ε-NbN (P63/mmc), started as P63/mmc
functional: MACE-MPA-0 (machine-learned potential)
energy relative to the WC type structure: 89.58 meV/atom